{"compound": "monoclinic HfTi5N5", "space_group": "No. 12", "system": "(101) slab", "method": "r²SCAN", "work function [eV]": 2.81}